Computed values

HSE06-D3(BJ)//r2SCAN+rVV10 with a ωB97M-V cluster correction run on SiO2(0001) (α-quartz, 9.7 geminal SiOH/nm²), etch step (*O)2SiCl2 + HCl(g) + H2O(g) → (*O)SiCl3 + *OH + H2O(g) (HCl breaking the Si-O back bond, with H2O as the proton's relay), 1.44 nm² cell (remark: not checked against measurements; a proton is already shared or passed in the adsorbed state) finished: energy change on co-adsorbing the two unreacted molecules (negative means bound) = -0.83 eV
RPBE//r2SCAN+rVV10 run on fluorine-terminated (110) face of rutile TiO2 with 5.2 bridging and 5.2 singly coordinated F per nm², etch step *TiF + *O + HF(g) + H2O(g) → *TiF-F + *O-H + H2O(g) (HF splitting its H-F bond over TiF and O, with H2O as the proton's relay), 1.15 nm² cell (remark: not checked against measurements; sensitive to the slab's thickness; the surface is metastable, as it has a lower form) finished: total co-adsorption energy of the two molecules in the initial state, negative for binding = -0.20 eV, reaction energy from the separated reactants to the separated products = 0.97 eV
rev-vdW-DF2//r2SCAN+rVV10 run on amorphous Si2N2O with 1.7 × 10¹⁴ NH2/cm², 3.4 × 10¹⁴ OH/cm² and 3.4 × 10¹⁴ NH/cm², etch step (*NH)(*O)SiF2 + HF(g) + H2O(g) → (*O)SiF3···*NH2 + H2O(g) (HF adding across the Si-N back bond, with H2O as the proton's relay; once the site has reacted with 1 HF), at the Si that starts bonded to F at 1.58, F at 1.60, O at 1.62 and N at 1.68 Å, 1.18 nm² cell (remark: not checked against measurements; one patch of a glass that a learned potential made; one site of one small amorphous model; the surface is metastable, as it has a lower form) finished: energy change on co-adsorbing the two unreacted molecules (negative means bound) = -1.63 eV
HSE06-D3(BJ)//r2SCAN+rVV10 with a ωB97M-V cluster correction run on Si0.5Ge0.5(100), with OH on each dimer's Si and H on its Ge, on alternate sides of the row, etch step (*GeH)(*Si)2Si(OH) + HF(g) + HF(g) → (*GeH)(*Si)SiF(OH) + *SiH + HF(g) (HF breaking the Si-Si back bond, with a second HF as the proton's relay), at the Si that starts bonded to O at 1.66, Si at 2.35, Si at 2.36 and Ge at 2.47 Å, whose 2.35 Å bond breaks, 1.22 nm² cell (remark: not checked against measurements; one random arrangement of the alloy) finished: energy change on co-adsorbing the two unreacted molecules (negative means bound) = -1.27 eV, reaction energy from separated reactants to separated products = -0.70 eV, reaction energy from separated reactants to adsorbed products = -1.19 eV
HSE06-D3(BJ)//r2SCAN+rVV10 run on β-Si3N4(0001) with surface densities of 6.0 NH2/nm² and 6.0 NH/nm², etch step (*N)2SiF2 + HF(g) + HF(g) → (*N)SiF3 + *NH + HF(g) (HF breaking the Si-N back bond, with a second HF as the proton's relay; once the site has reacted with 1 HF; the site also has a dative bond to *NH2), 1.50 nm² cell (remark: not checked against measurements; a proton is already shared or passed in the adsorbed state) finished: total co-adsorption energy of the two molecules in the initial state, negative for binding = -1.56 eV